Calculated properties

DFT (r2SCAN) run on Ni2Zn2Ge [P-3m1] finished: density of states within about 0.2 eV of the Fermi level = 0.419 states/eV per atom, Drude plasma energy (mean over directions) = 6.178 eV, Drude plasma energy (in the basal plane) = 6.676 eV, Drude plasma energy (along c) = 5.039 eV, resistivity times mean free path, ρλ (mean over directions) = 9.019 10⁻¹⁶ Ω m², resistivity times mean free path, ρλ (in the basal plane) = 7.943 10⁻¹⁶ Ω m²
hybrid DFT (HSE06) run on BaLa [P-3m1] finished: lowest optical phonon at the zone centre (negative if imaginary) = 21.15 cm⁻¹
SOGGA run on Ta3W2Ni [P4/mmm] finished: density of states within about 0.2 eV of the Fermi level = 1.035 states/eV per atom
HISS run on YPt5As [P4/mmm] finished: density of states within about 0.2 eV of the Fermi level = 0.189 states/eV per atom